DFT results

Compound & Symmetry & Theory & Cell volume per atom [Å^3/atom] \\
\hline
Al3CoCu3 & #44 & PBEsol & 12.4 \\